Simulation summary

According to r²SCAN+U, CoCuO2Rb [P2/c] has a total magnetic moment per atom of 0.00 μB per atom.
At the r2SCAN meta-GGA level, LiMg2FeTe4 [I-42m] shows a total magnetic moment per atom of 0.00 μB per atom.
As measured, AlSb (F-43m) has a density of 4.26 g/cm³ (300 K) and a cohesive energy of 3.6 eV per atom (enthalpy of atomisation). According to r2SCAN meta-GGA, zinc blende AlSb has a D_calc of 4.19 g/cm³, a formation energy with respect to competing phases of -270 meV atom⁻¹ and an E_coh per atom of 3.34 eV atom⁻¹.
According to r2SCAN meta-GGA, Lu2O5Zr [P1] has a total magnetic moment per atom of 0.00 μB per atom.